* gaseous TiFCl, name: chlorofluorotitanium: binary-encounter-Bethe (BEB) theory on Hartree-Fock orbitals with an ωB97M-V threshold (remark: not checked against measurements; Hartree-Fock's electronic state may differ from DFT's) total electron-impact ionization cross section at 70 eV 7.39 Å², total electron-impact ionization cross section at 100 eV 7.37 Å², total electron-impact ionization cross section at 200 eV 6.13 Å², total electron-impact ionization cross section at 500 eV 3.77 Å², total electron-impact ionization cross section at 1000 eV 2.33 Å²
* gaseous CoI3, name: cobalt triiodide: binary-encounter-Bethe (BEB) theory on Hartree-Fock orbitals with an ωB97M-V threshold (remark: not checked against measurements; Hartree-Fock's electronic state may differ from DFT's) total electron-impact ionization cross section at 70 eV 17.1 Å², total electron-impact ionization cross section at 100 eV 15.8 Å², total electron-impact ionization cross section at 200 eV 11.8 Å², total electron-impact ionization cross section at 500 eV 6.72 Å², total electron-impact ionization cross section at 1000 eV 4.05 Å²
* gaseous InH2(tBu), name: (tert-butyl)dihydridoindium: binary-encounter-Bethe (BEB) theory on Hartree-Fock orbitals with an ωB97M-V threshold (remark: not checked against measurements) total electron-impact ionization cross section at 70 eV 15.7 Å², total electron-impact ionization cross section at 100 eV 15.2 Å², total electron-impact ionization cross section at 200 eV 12.2 Å², total electron-impact ionization cross section at 500 eV 7.23 Å², total electron-impact ionization cross section at 1000 eV 4.42 Å²
* gaseous C6H5F, name: fluorobenzene: binary-encounter-Bethe (BEB) theory on Hartree-Fock orbitals with an ωB97M-V threshold (remark: not checked against measurements) total electron-impact ionization cross section at 70 eV 12.5 Å², total electron-impact ionization cross section at 100 eV 12.5 Å², total electron-impact ionization cross section at 200 eV 10.2 Å², total electron-impact ionization cross section at 500 eV 6.14 Å², total electron-impact ionization cross section at 1000 eV 3.77 Å²
* gaseous AlH2(NEtMe), name: (ethylmethylamido)dihydridoaluminium: binary-encounter-Bethe (BEB) theory on Hartree-Fock orbitals with an ωB97M-V threshold (remark: not checked against measurements) total electron-impact ionization cross section at 70 eV 14.1 Å², total electron-impact ionization cross section at 100 eV 13.6 Å², total electron-impact ionization cross section at 200 eV 10.6 Å², total electron-impact ionization cross section at 500 eV 6.12 Å², total electron-impact ionization cross section at 1000 eV 3.69 Å²
* gaseous SiMe2(NH2)2, name: diaminodimethylsilane: binary-encounter-Bethe (BEB) theory on Hartree-Fock orbitals with an ωB97M-V threshold (remark: not checked against measurements) total electron-impact ionization cross section at 70 eV 14.0 Å², total electron-impact ionization cross section at 100 eV 13.6 Å², total electron-impact ionization cross section at 200 eV 10.8 Å², total electron-impact ionization cross section at 500 eV 6.30 Å², total electron-impact ionization cross section at 1000 eV 3.81 Å²
* gaseous VCl3(NMe2), name: trichloro(dimethylamido)vanadium: binary-encounter-Bethe (BEB) theory on Hartree-Fock orbitals with an ωB97M-V threshold (remark: not checked against measurements; its ionization threshold is unsure; Hartree-Fock's electronic state may differ from DFT's) total electron-impact ionization cross section at 70 eV 19.3 Å², total electron-impact ionization cross section at 100 eV 18.8 Å², total electron-impact ionization cross section at 200 eV 15.0 Å², total electron-impact ionization cross section at 500 eV 8.87 Å², total electron-impact ionization cross section at 1000 eV 5.39 Å²
* gaseous OsBr4, name: osmium tetrabromide: binary-encounter-Bethe (BEB) theory on Hartree-Fock orbitals with an ωB97M-V threshold (remark: not checked against measurements; Hartree-Fock's electronic state may differ from DFT's; a ground state's spin is unsure) total electron-impact ionization cross section at 70 eV 19.9 Å², total electron-impact ionization cross section at 100 eV 18.9 Å², total electron-impact ionization cross section at 200 eV 14.5 Å², total electron-impact ionization cross section at 500 eV 8.27 Å², total electron-impact ionization cross section at 1000 eV 4.95 Å²
* gaseous Te(OMe), name: methoxotellurium: binary-encounter-Bethe (BEB) theory on Hartree-Fock orbitals with an ωB97M-V threshold (remark: not checked against measurements) total electron-impact ionization cross section at 70 eV 9.15 Å², total electron-impact ionization cross section at 100 eV 8.72 Å², total electron-impact ionization cross section at 200 eV 6.76 Å², total electron-impact ionization cross section at 500 eV 3.90 Å², total electron-impact ionization cross section at 1000 eV 2.35 Å²
* gaseous TiF2(NMe2)2, name: bis(dimethylamido)difluorotitanium: binary-encounter-Bethe (BEB) theory on Hartree-Fock orbitals with an ωB97M-V threshold (remark: not checked against measurements; Hartree-Fock's electronic state may differ from DFT's) total electron-impact ionization cross section at 70 eV 19.0 Å², total electron-impact ionization cross section at 100 eV 19.2 Å², total electron-impact ionization cross section at 200 eV 16.1 Å², total electron-impact ionization cross section at 500 eV 9.85 Å², total electron-impact ionization cross section at 1000 eV 6.08 Å²
* gaseous YEtCl2, name: dichloro(ethyl)yttrium: binary-encounter-Bethe (BEB) theory on Hartree-Fock orbitals with an ωB97M-V threshold (remark: not checked against measurements; Hartree-Fock's electronic state may differ from DFT's) total electron-impact ionization cross section at 70 eV 15.9 Å², total electron-impact ionization cross section at 100 eV 15.3 Å², total electron-impact ionization cross section at 200 eV 11.9 Å², total electron-impact ionization cross section at 500 eV 6.88 Å², total electron-impact ionization cross section at 1000 eV 4.14 Å²
* gaseous IrI(CO)3, name: tricarbonyliodoiridium: binary-encounter-Bethe (BEB) theory on Hartree-Fock orbitals with an ωB97M-V threshold (remark: not checked against measurements; Hartree-Fock's electronic state may differ from DFT's) total electron-impact ionization cross section at 70 eV 17.5 Å², total electron-impact ionization cross section at 100 eV 17.2 Å², total electron-impact ionization cross section at 200 eV 14.0 Å², total electron-impact ionization cross section at 500 eV 8.45 Å², total electron-impact ionization cross section at 1000 eV 5.19 Å²
* gaseous PCl2(SMe), name: dichloro(methanethiolato)phosphine: binary-encounter-Bethe (BEB) theory on Hartree-Fock orbitals with an ωB97M-V threshold (remark: not checked against measurements) total electron-impact ionization cross section at 70 eV 15.7 Å², total electron-impact ionization cross section at 100 eV 15.0 Å², total electron-impact ionization cross section at 200 eV 11.5 Å², total electron-impact ionization cross section at 500 eV 6.51 Å², total electron-impact ionization cross section at 1000 eV 3.89 Å²
* gaseous Si(SiH3)Cl, name: chloro(silyl)silicon: binary-encounter-Bethe (BEB) theory on Hartree-Fock orbitals with an ωB97M-V threshold (remark: not checked against measurements) total electron-impact ionization cross section at 70 eV 11.2 Å², total electron-impact ionization cross section at 100 eV 10.4 Å², total electron-impact ionization cross section at 200 eV 7.62 Å², total electron-impact ionization cross section at 500 eV 4.22 Å², total electron-impact ionization cross section at 1000 eV 2.49 Å²
* gaseous Au(OH), name: hydroxogold: binary-encounter-Bethe (BEB) theory on Hartree-Fock orbitals with an ωB97M-V threshold (remark: not checked against measurements; Hartree-Fock's electronic state may differ from DFT's) total electron-impact ionization cross section at 70 eV 7.88 Å², total electron-impact ionization cross section at 100 eV 7.90 Å², total electron-impact ionization cross section at 200 eV 6.65 Å², total electron-impact ionization cross section at 500 eV 4.12 Å², total electron-impact ionization cross section at 1000 eV 2.55 Å²
* gaseous AlCp, name: (cyclopentadienyl)aluminium: binary-encounter-Bethe (BEB) theory on Hartree-Fock orbitals with an ωB97M-V threshold (remark: not checked against measurements) total electron-impact ionization cross section at 70 eV 14.1 Å², total electron-impact ionization cross section at 100 eV 13.4 Å², total electron-impact ionization cross section at 200 eV 10.2 Å², total electron-impact ionization cross section at 500 eV 5.85 Å², total electron-impact ionization cross section at 1000 eV 3.51 Å²
* gaseous AuBr, name: gold monobromide: binary-encounter-Bethe (BEB) theory on Hartree-Fock orbitals with an ωB97M-V threshold (remark: not checked against measurements; its ionization threshold is unsure; Hartree-Fock's electronic state may differ from DFT's) total electron-impact ionization cross section at 70 eV 10.3 Å², total electron-impact ionization cross section at 100 eV 9.84 Å², total electron-impact ionization cross section at 200 eV 7.76 Å², total electron-impact ionization cross section at 500 eV 4.57 Å², total electron-impact ionization cross section at 1000 eV 2.78 Å²
* gaseous [CuH]2, name: copper monohydride dimer: binary-encounter-Bethe (BEB) theory on Hartree-Fock orbitals with an ωB97M-V threshold (remark: not checked against measurements; its ionization threshold is unsure; Hartree-Fock's electronic state may differ from DFT's) total electron-impact ionization cross section at 70 eV 7.07 Å², total electron-impact ionization cross section at 100 eV 7.32 Å², total electron-impact ionization cross section at 200 eV 6.83 Å², total electron-impact ionization cross section at 500 eV 4.90 Å², total electron-impact ionization cross section at 1000 eV 3.29 Å²
* gaseous Si(OH)(OtBu), name: (tert-butoxo)(hydroxo)silicon: binary-encounter-Bethe (BEB) theory on Hartree-Fock orbitals with an ωB97M-V threshold (remark: not checked against measurements) total electron-impact ionization cross section at 70 eV 16.2 Å², total electron-impact ionization cross section at 100 eV 16.0 Å², total electron-impact ionization cross section at 200 eV 12.9 Å², total electron-impact ionization cross section at 500 eV 7.67 Å², total electron-impact ionization cross section at 1000 eV 4.67 Å²
* gaseous InCl(AsH3), name: (arsine)chloroindium: binary-encounter-Bethe (BEB) theory on Hartree-Fock orbitals with an ωB97M-V threshold (remark: not checked against measurements) total electron-impact ionization cross section at 70 eV 12.8 Å², total electron-impact ionization cross section at 100 eV 12.0 Å², total electron-impact ionization cross section at 200 eV 9.25 Å², total electron-impact ionization cross section at 500 eV 5.39 Å², total electron-impact ionization cross section at 1000 eV 3.27 Å²
* gaseous GaHEt2, name: diethylhydridogallium: binary-encounter-Bethe (BEB) theory on Hartree-Fock orbitals with an ωB97M-V threshold (remark: not checked against measurements) total electron-impact ionization cross section at 70 eV 14.8 Å², total electron-impact ionization cross section at 100 eV 14.3 Å², total electron-impact ionization cross section at 200 eV 11.4 Å², total electron-impact ionization cross section at 500 eV 6.82 Å², total electron-impact ionization cross section at 1000 eV 4.20 Å²
* gaseous SiH(NiPr2), name: (diisopropylamido)hydridosilicon: binary-encounter-Bethe (BEB) theory on Hartree-Fock orbitals with an ωB97M-V threshold (remark: not checked against measurements) total electron-impact ionization cross section at 70 eV 21.5 Å², total electron-impact ionization cross section at 100 eV 20.8 Å², total electron-impact ionization cross section at 200 eV 16.3 Å², total electron-impact ionization cross section at 500 eV 9.44 Å², total electron-impact ionization cross section at 1000 eV 5.69 Å²
* gaseous SOCl, name: chlorooxosulfur: binary-encounter-Bethe (BEB) theory on Hartree-Fock orbitals with an ωB97M-V threshold (remark: not checked against measurements) total electron-impact ionization cross section at 70 eV 7.03 Å², total electron-impact ionization cross section at 100 eV 6.96 Å², total electron-impact ionization cross section at 200 eV 5.62 Å², total electron-impact ionization cross section at 500 eV 3.33 Å², total electron-impact ionization cross section at 1000 eV 2.03 Å²
* gaseous SnCl3(acac), name: (acetylacetonato)trichlorotin: binary-encounter-Bethe (BEB) theory on Hartree-Fock orbitals with an ωB97M-V threshold (remark: not checked against measurements) total electron-impact ionization cross section at 70 eV 24.8 Å², total electron-impact ionization cross section at 100 eV 24.3 Å², total electron-impact ionization cross section at 200 eV 19.5 Å², total electron-impact ionization cross section at 500 eV 11.5 Å², total electron-impact ionization cross section at 1000 eV 6.98 Å²